r²SCAN predicts that O vacancy close to the Ge(001)/GeO₂ interface (1.9 Å into the amorphous GeO2 from interface 1, total charge 0, reaction: Ge-Ge + HF → Ge-F + H-Ge) (remark: one path at one site in one model; an end point may not be fully relaxed; the products have a lower arrangement; not checked against measurements) has a ΔEFS vs. neutral site + HF(g) of 0.11 eV.